DFT results

crystal; space group; system; method; remark; result
PuH₃; P-3m1; Hf_Pu, 1 of 12 replaced; r2SCAN; -; "density of states N(E) averaged over approximately E_F ± 0.4 eV 0.320 states/eV per atom; degree of spin polarisation around E_F -8.15 %; net spin magnetic moment per cell 4.673 μB; max. atomic spin moment m_s 4.957 μB"
Co₂Al₂Si; P-3m1; -; r2SCAN; -; density of states N(E) averaged over approximately E_F ± 0.4 eV 0.561 states/eV per atom
BaSr₃Pd; I4mm; neutral Baᵢ, supercell of 25 atoms; PBEsol; -; density of states N(E) averaged over approximately E_F ± 0.4 eV 0.871 states/eV per atom
MgLa₂Zn₄Si₃; C222; Li_Zn (site 1 of 3), 1 of 12 replaced; HSE06; -; density of states N(E) averaged over approximately E_F ± 0.4 eV 0.204 states/eV per atom
Ti₄CSb₂P; P-3m1; Pb_Sb, 1 of 8 replaced; PBEsol; -; density of states N(E) averaged over approximately E_F ± 0.4 eV 0.613 states/eV per atom
La₃Ir₈In; Cm; -; r²SCAN+SOC; -; density of states N(E) averaged over approximately E_F ± 0.4 eV 0.841 states/eV per atom
IrGa₄Al; I4/mcm; Si_Ga, 1 of 16 replaced; r²SCAN+D3(BJ)-ATM; doubtful; density of states N(E) averaged over approximately E_F ± 0.4 eV 0.329 states/eV per atom
AgGaSn2; P4/mmm; Ge substituting for Sn, 5% Ge; TM; doubtful; density of states N(E) averaged over approximately E_F ± 0.4 eV 0.370 states/eV per atom